DFT results

* Li$_{2}$B$_{2}$S$_{5}$ [Cmcm, orthorhombic]: r2SCAN meta-GGA max. polar LO freq. 957 cm⁻¹